First-principles data

reaction of IrCl3 with H2O2 to form Ir(OOH)Cl2 and HCl in the gas phase | PBE0-D3(BJ)//ωB97X-D3(BJ) (remark: the same calculation in ωB97M-V missed its lab check on activation energies; the saddle lies below the separated products; strong spin-orbit coupling is left out) | enthalpy barrier at 298 K with respect to the free reactants on the triplet potential energy surface -29.4 kJ/mol
reaction of TiCl3F with HF to form TiCl2F2 and HCl in the gas phase | ωB97M-V//ωB97X-D3(BJ) (remark: this method missed its lab check on activation energies) | H(TS) − H(separated reactants) at 298 K on the singlet (S = 0) surface 25.9 kJ/mol
gas-phase silylation Co(tmeda)Cl2 + SiH2Cl2 → Co(SiHCl2)(tmeda)Cl + HCl, tmeda: tetramethylethylenediamine | r2SCAN-D4//ωB97X-D3(BJ) (remark: not checked against measurements) | Δ‡H at 298 K (quartet path, vs. separated reactants) 111.0 kJ/mol
gas-phase reaction Mo(MeCp)(CO)(NO) + Si(OH)(CH3)(OSiH3)2 → MoH(OSi(CH3)(OSiH3)2)(MeCp)(CO)(NO), second reactant: a molecular model of a silanol beside a methyl; surface modeled: a low-k organosilicate | ωB97M-V//ωB97X-D3(BJ) (remark: not checked against measurements) | H(TS) − H(separated reactants) at 298 K on the singlet (S = 0) surface -33.5 kJ/mol
O-atom transfer RhH(PF3)3(g) + N2O(g) → RhH(O)(PF3)3(g) + N2(g) | PW6B95-D3(BJ)//ωB97X-D3(BJ) (remark: the same calculation in ωB97M-V missed its lab check on activation energies; a far lower saddle may exist) | H(TS) − H(separated reactants) at 298 K on the singlet (S = 0) surface 177.8 kJ/mol
gas-phase SiH2Cl2 activation by Pt(CH3)2(CO)2 through oxidative addition to yield Pt(SiH2Cl)(CH3)2Cl(CO)2 | ωB97M-V//ωB97X-D3(BJ) (remark: this method missed its lab check on activation energies; part of the path wasn't followed, so the barrier may be higher) | H(TS) − H(separated reactants) at 298 K on the singlet (S = 0) surface 159.6 kJ/mol
gas-phase ligand exchange between SiH(OCH3)3 and AlH3 to form SiH2(OCH3)2 and AlH2(CH3O) | ωB97M-V//ωB97X-D3(BJ) (remark: not checked against measurements; the saddle lies below the separated products) | H(TS) − H(separated reactants) at 298 K on the singlet (S = 0) surface -40.2 kJ/mol
the gas-phase protolysis Si(CH3)2(NH2)2 + NH3 → Si(CH3)(NH2)3 + CH4 | PBE0-D3(BJ)//ωB97X-D3(BJ) (remark: the same calculation in ωB97M-V missed its lab check on activation energies) | H(TS) − H(separated reactants) at 298 K on the singlet (S = 0) surface 163.6 kJ/mol
gas-phase ligand exchange Pt(CH3)3Cp + Al(CH3)3 → Pt(CH3)4 + Al(CH3)2Cp | PBE0-D3(BJ)//ωB97X-D3(BJ) (remark: not checked against measurements; the saddle lies below the separated products) | H(TS) − H(separated reactants) at 298 K on the singlet (S = 0) surface 43.5 kJ/mol
reaction of VOCl3 with CH3OH to form VO(CH3O)Cl2 and HCl in the gas phase | PBE0-D3(BJ)//ωB97X-D3(BJ) (remark: the same calculation in ωB97M-V missed its lab check on activation energies) | H(TS) − H(separated reactants) at 298 K on the singlet (S = 0) surface 29.5 kJ/mol
reaction of AlH(CH3)I with HI to form AlHI2 and CH4 in the gas phase | PW6B95-D3(BJ)//ωB97X-D3(BJ) (remark: the same calculation in ωB97M-V missed its lab check on activation energies) | H(TS) − H(separated reactants) at 298 K on the singlet (S = 0) surface 8.3 kJ/mol
gas-phase ligand exchange Ru(acac)2(CO)2 + Al(CH3)3 → Ru(acac)(CH3)(CO)2 + Al(acac)(CH3)2, acac: acetylacetonate | r2SCAN-D4//ωB97X-D3(BJ) (ωB97X-V for some structures) (remark: not checked against measurements) | H(TS) − H(separated reactants) at 298 K on the singlet (S = 0) surface 22.6 kJ/mol